First-principles data

According to r2SCAN, C14 Laves phase NbFe2 has an electrons per atom (filled shells, Nb 4d) of 4.4, a band centre from the Fermi level (filled shells, Nb 4d) of -2.30 eV, an electrons per atom (filled shells, Fe 3d) of 6.7 and a band centre from the Fermi level (filled shells, Fe 3d) of -2.66 eV.